amorphous phase of In-Ga-Zn-O with 1:3:2 cation stoichiometry, O atom (bonded to 2 Ga and 2 Zn; to 2 Ga and 1 Zn without the defect; 3.07 Å from the defect) at an O vacancy holding one H (charge +1; as H on metal; the missing O was bonded to 2 Ga and 1 Zn; nearest metals Ga at 1.8 Å, Zn at 2.0 Å, Ga at 2.8 Å, Zn at 3.3 Å and Ga at 3.5 Å) / r2SCAN (remark: such values missed their lab check; a learned potential made the glass; includes a lasting rearrangement of the glass) / C_Q (e²qQ/h) of ¹⁷O -3.14 MHz / EFG asymmetry parameter η 0.48
a-In-Zn-O (cation ratio In:Zn = 1:1), O atom (bonded to 2 In and 2 Zn at 1.97 to 2.31 Å), melt-quench model no. 5, without defects / HSE06 on r²SCAN geometries (remark: such values missed their lab check; a learned potential made the glass; the sign means little, as η is near 1) / C_Q (e²qQ/h) of ¹⁷O 2.72 MHz
tetragonal IrO₂ (No. 136), Ga interstitial defect / r2SCAN (remark: not checked against measurements) / dissolution energy of Ga, referenced to bulk Ga 1.84 eV
subsurface interstitial N under the ferromagnetic Co(0001) surface, the most weakly bound atom of an adsorbed layer of 4.2 N atoms/nm² (2 per cell), with the others left on the surface, most stable site up to 2.15 Å deep / rev-vdW-DF2 (remark: this method missed its lab check on pure metals) / energy with respect to surface-adsorbed N 0.85 eV
amorphous phase of In-Ga-Zn-O with 3:1:1 cation stoichiometry, O atom (bonded to 2 In, 1 Ga and 1 Zn; 3.04 Å from the defect) at an O vacancy (charge 0; the missing O was bonded to 1 In and 2 Ga; nearest metals In at 1.4 Å, Ga at 1.8 Å, Ga at 2.3 Å, In at 3.5 Å and In at 3.5 Å) / r2SCAN (remark: such values missed their lab check; a learned potential made the glass; it may ionize in a larger cell) / C_Q (e²qQ/h) of ¹⁷O -2.34 MHz / EFG asymmetry parameter η 0.81
(OH + H)/AlN(101̄0) at full coverage (one OH atop each surface Al, one H atop each surface N), band of the antisymmetric C-H stretch of CH3 bonded to N (the lower in wavenumber of 2 such; 5 modes per cell) at the reacting site after the step O-H* + Hf(NMe2)4 → O-Hf(NMe2)3* + HNMe2, 0.9 nm² surface cell / r²SCAN+rVV10 (remark: noisy force constants; the product may have lower forms) / intensity-weighted centroid of the harmonic frequencies 2939 1/cm / 0→1 transition wavenumber (Morse oscillator estimate) 2804 1/cm / harmonic freq. (deuterated, H → D) 2176 1/cm
monoclinic ZrO₂, Ti atom occupying a Zr lattice site next to a vacant O site, charge -1, spin 1/2, on the O site with 3 Zr at a mean 2.09 Å, about C1 symmetry, nucleus: Zr with 6 O at 2.04 to 2.29 Å, 3.36 Å from the atom with the most spin / HSE06 (remark: not checked against measurements; the sign means little, as η is near 1) / ⁹¹Zr quadrupole coupling constant CQ 31.5 MHz / EFG asymmetry parameter η 0.96
volatilization of 2 formula units of crystalline Dy(C₅H₅)₂Cl as one Dy₂C₂₀Cl₂H₂₀ molecule, chain structure, space group P212121, 4 formula units per primitive cell / rev-vdW-DF2 (remark: this method missed its lab check on differences between like compounds) / vibrational zero-point energy of the vapour relative to the solid -3.9 kJ mol⁻¹
the gas-phase protolysis Mo(CH2CHCH2)Cp(CO)2 + CH3CH(CH3)OH → Mo(CH3CH(CH3)O)Cp(CO)2 + CH3CHCH2 / r²SCAN-D4//ωB97X-D3(BJ) (remark: the same calculation in ωB97M-V missed its lab check on transition metals' reaction enthalpies) / ΔH of reaction at 298 K 33.9 kJ mol⁻¹
amorphous In-Ga-Zn oxide (In:Ga:Zn = 3:1:2), Ga atom (with a share of the trapped electrons; neighbours O at 1.87, 1.97 and 2.01 Å; nearest metal Zn at 2.47 Å; 4.79 Å from the defect) at interstitial H (charge -1; as a hydroxyl; nearest metals Ga at 2.3 Å, Zn at 2.6 Å, In at 2.7 Å, Ga at 2.8 Å and In at 2.8 Å) / r2SCAN (remark: a learned potential made the glass; it may ionize in a larger cell; metals trap two of the electrons, and in HSE06 such forms are almost never as stable as charge +1) / excess s-electron population in the atomic sphere over that of the same atom in the absence of the defect 0.16
reaction Hf(HN(CH3)2)CpN* → HfCpN* + HN(CH3)2* on Hf/N-terminated HfN(100) / harmonic transition-state theory on optB88-vdW//rev-vdW-DF2 (remark: the same calculation in rev-vdW-DF2 missed its lab check on barriers) / log10 of the forward rate coefficient in s⁻¹ at 200 °C 8.7 / log10 of the forward rate coefficient in s⁻¹ at 300 °C 9.4 / log10 of the forward rate coefficient in s⁻¹ at 400 °C 9.9 / 300 °C reverse rate constant per site at unit coverages, log10(k/s⁻¹) 5.8
the gas-phase abstraction SiCl(CH3)3 + GeH3 → Si(CH3)3 + GeH3Cl / ωB97M-V//ωB97X-D3(BJ) / ΔH of reaction at 298 K 95.4 kJ mol⁻¹ / ΔrG(100 °C, 1 bar) 92.2 kJ mol⁻¹ / ΔrG(200 °C, 1 bar) 91.4 kJ mol⁻¹ / ΔrG(300 °C, 1 bar) 90.7 kJ mol⁻¹ / ΔrG(400 °C, 1 bar) 90.1 kJ mol⁻¹
amorphous phase of In-Ga-Zn-O with 2:1:2 cation stoichiometry, Zn atom (bonded to 4 O; to 5 O without the defect; 3.37 Å from the defect) at an O vacancy (charge +2; the missing O was bonded to 2 In, 1 Ga and 1 Zn; nearest metals Ga at 1.6 Å, Zn at 2.1 Å, In at 2.6 Å, In at 2.8 Å and Zn at 3.4 Å) / r2SCAN (remark: not checked against measurements; a learned potential made the glass; without the cell's charged background, about 0.2 eV higher per unit of positive charge; with the core hole its sign may differ) / initial-state contribution to the Zn 1s binding energy shift from the average over Zn atoms in the defect-free film 0.31 eV / Zn 1s binding energy shift without final-state effects, relative to the same atom in the absence of the defect 0.61 eV
perovskite SrZrO3 with 1 Al for Zr and 1 Nb for Zr in 8 formula units, lowest arrangement found, stress-free, space group P-1, pseudocubic axes a ≤ b ≤ c / PBEsol (remark: the same calculation in r2SCAN+rVV10 missed its lab check) / soft TO mode frequency for E ∥ a 58 1/cm / soft-mode frequency (E ∥ b) 58 1/cm / frequency of the soft mode polarized along c 58 1/cm / relative contribution of the soft mode to the lattice dielectric constant along a 0.26 / fraction of the b-axis ionic permittivity due to the soft mode 0.45 / fraction of the c-axis ionic permittivity due to the soft mode 0.31
amorphous phase of GeSe, reaction Ge-Se + NH3 → Ge-NH2 + H-Se of one molecule with one Ge-Se bond, for one 2.5 Å Ge–Se bond chosen for its low-energy transition state, attacked Ge coordinated by 2 Se, leaving Se by 2 Ge, Ge–Se–Ge angle 93° / PBE0-D3(BJ) on r²SCAN+rVV10 geometries (remark: barely checked against measurements; a learned potential made the glass; probably about 0.2 eV too low, to judge by coupled cluster on molecules; the attacked bond doesn't fully break) / energy of the transition state with respect to the separated reactants (free molecule and glass) 1.25 eV / ΔE‡ relative to the molecule's lowest minimum beside the bond 1.90 eV
Cl adatom on Al/Ir-terminated IrAl(110) with 6.8 Al(CH₃) per nm² preadsorbed, supercell area of 1.02 nm² / r²SCAN+rVV10//rev-vdW-DF2 (remark: the same calculation in rev-vdW-DF2 missed its lab check on clean surfaces; the layer rearranges into a higher form than its reference, and a lower one may exist; an adsorbed state may be short-lived) / binding energy to the surface (negative if bound) -1.76 eV / shift in adsorption energy vs. the clean surface (positive if weaker) 1.62 eV